DFT results

1. copper cobalt tin sulfide (I-42m): r2SCAN shifted to the HSE06 gap calculated blueshift of the absorption onset from the bandgap 0.05 eV, direct absorption onset at α = 10 μm⁻¹ 1.85 eV, α at 589 nm (direct transitions only) 23 per μm, photovoltaic efficiency limit of a 0.5 μm film from direct optical transitions 29.4 %
2. Ba7Pt5 (C2/m): DFT (r2SCAN) (remark: metallic, and in good metals electrons carry most of the heat) B/G 2.55, compressional wave velocity 2.54 km/s, shear sound velocity 1.29 km/s, average elastic wave velocity v_m 1.45 km/s, Debye characteristic temperature 131 K, minimum lattice thermal conductivity κ_min 0.26 W/mK
3. YAg2BiS4 (P2/m): DFT (r2SCAN) electron effective mass along b 0.17 m₀, electron effective mass at 7° from [10−1] 0.33 m₀, electron effective mass at 4° from [101] 0.44 m₀
4. MnSbF2 (R-3m): hybrid DFT (HSE06) largest sphere-integrated Mn moment magnitude 4.27 μ_B